barium hydroxybromide (Ba(OH)Br) [#62], (001) slab, top layer Br, then BaH, from the bulk band edges by r2SCAN -> electron affinity 1.34 eV
brookite (titanium dioxide), (001) slab, top layer O, then O and Ti, from the bulk band edges by HSE06 -> electron affinity 4.45 eV; vs experimental value: TiO2 (rutile, P42/mnm): electron affinity 3.9 eV (approximate)
AsNdOZn (101) [#129], top layer As, then ZnO, from the bulk band edges by HSE06 (remark: 4f levels left out) -> electron affinity 3.37 eV
lanthanum pentaphosphide (LaP₅) [#11], (010) slab, top layer P, then a half-occupied layer of P, a half-occupied layer of P, P and La₂P₂, from the bulk band edges by HSE06 -> electron affinity 4.12 eV